DFT results

formula; case; method; remark; result
bare TiN(100); "reaction Ru(PhEt)(Et-chd) → Ru(PhEt)* + Et-chd* (Ru(PhEt)(Et-chd) = (1-ethyl-1,4-cyclohexadiene)(ethylbenzene)ruthenium) at a full inhibitor layer of aniline (bound by aniline → C6H6N* + ½ H2; 4.5 per nm²), 1.78 nm² cell"; r2SCAN+rVV10; "not checked against measurements; a structure isn't fully relaxed; a surface atom is drawn up, over an unknown barrier; from a constrained structure, not a true saddle; its electronic state is in doubt"; "apparent barrier (transition state vs. separated reactants) 5.40 eV; barrier height measured from the adsorbed state 6.00 eV; increase in TS energy caused by the inhibitor, relative to the uninhibited surface, each at its best site 5.29 eV"
hydroxylated α-Al2O3(0001), with 15.3 bridging OH per nm²; reaction O-H* + SiH(NMe2)3 → O-SiH(NMe2)2* + HNMe2 (first ligand exchange), 1.37 nm² cell; HSE06-D3(BJ)//r2SCAN+rVV10; r2SCAN+rVV10 missed its lab check on barriers; "apparent activation energy (TS relative to the separated reactants) 0.66 eV; energy barrier of the reverse surface reaction, from adsorbed products 1.92 eV"
Si28B24N54C8H10 model of amorphous SiBCN with 8 at.% hydrogen; reaction B-N + H2O → B-OH + H-N of one molecule with one B-N bond, mean over 3 typical bonds; PBE0-D3(BJ) on r2SCAN+rVV10 geometries; "barely checked against measurements; the glass is a bond-switching model; this glass's gap and easiest reactions may be those of defects; probably about 0.2 eV too low, to judge by coupled cluster on molecules; many such bonds gave no path; at some sites the attacked bond doesn't fully break"; "transition-state energy relative to the gas-phase molecule and pristine glass 0.95 eV; reaction barrier measured from the molecule's most stable state beside the bond 1.56 eV"
clean Ru(0001); "reaction HfCp(NMe2)3 → C11H22HfN3* + H* (by C-H scission; HfCp(NMe2)3 = (cyclopentadienyl)tris(dimethylamido)hafnium) at a full inhibitor layer of CF3COOH (bound by CF3COOH → C2O2F3* + ½ H2; 6.3 per nm²), less one molecule per cell,, 1.57 nm² cell"; optB88-vdW//r2SCAN+rVV10; not checked against measurements; "apparent barrier (transition state vs. separated reactants) 0.62 eV; increase in TS energy caused by the inhibitor, relative to the uninhibited surface, each at its best site 2.80 eV"
methylated a-SiO2 representing SiOCH, with surface densities of 2.8 nm⁻² for Si-CH3 and 1.4 nm⁻² for OH; reaction O-H* + Si2H6 → O-SiH3* + SiH4, 1.45 nm² cell; ωB97M-V//r2SCAN+rVV10 with a CCSD(T) cluster correction; "r2SCAN+rVV10 missed its lab check on barriers; one patch of a glass that a learned potential made; the slab may have a lower form"; apparent barrier (transition state vs. separated reactants) 1.56 eV
clean W(110); "reaction Hf(OtBu)4 → C16H35HfO4* + H* (by C-H scission; Hf(OtBu)4 = tetrakis(tert-butoxo)hafnium) at a full inhibitor layer of acetic acid (bound by AcOH → C2H3O2* + ½ H2; 7.4 per nm²), 1.48 nm² cell"; optB88-vdW//r2SCAN+rVV10; "not checked against measurements; from a constrained structure, not a true saddle; the inhibitors move aside, over an unknown barrier"; "apparent barrier (transition state vs. separated reactants) 4.63 eV; barrier height measured from the adsorbed state 5.65 eV; increase in TS energy caused by the inhibitor, relative to the uninhibited surface, each at its best site 6.98 eV"
amorphous Si3N4 with 4.3 NH2 and 4.3 NH per nm²; "reaction N-H* + HfCl4 → N-HfCl3* + HCl at a full inhibitor layer of CF3COOH (bound by CF3COOH + NH2* → C2O2F3* + NH3; 3.4 per nm²), less one molecule per cell,, 1.16 nm² cell"; rev-vdW-DF2//r2SCAN+rVV10; "not checked against measurements; its edge-sharing tetrahedra may be unusually reactive; one patch of a glass that a learned potential made; the slab has a lower form"; "apparent barrier (transition state vs. separated reactants) 0.14 eV; barrier height measured from the adsorbed state 0.92 eV; increase in TS energy caused by the inhibitor, relative to the uninhibited surface, each at its best site 1.21 eV; ΔE_rxn (separated reactants → adsorbed products) -0.06 eV; overall energy change of reaction from isolated reactants to isolated products 0.23 eV"
amorphous TiO2 with 4.1 OH per nm²; "reaction O-H* + Hf(NMe2)4 → O-Hf(NMe2)3* + HNMe2 (Hf(NMe2)4 = tetrakis(dimethylamido)hafnium) at a full inhibitor layer of 3-hexyne (bound by hexyne + H* → C6H11*; 2.7 per nm²), 1.46 nm² cell"; rev-vdW-DF2//r2SCAN+rVV10; "not checked against measurements; an unconfirmed saddle; one patch of a glass that a learned potential made"; "apparent barrier (transition state vs. separated reactants) 0.56 eV; barrier height measured from the adsorbed state 1.08 eV; increase in TS energy caused by the inhibitor, relative to the uninhibited surface, each at its best site 2.32 eV"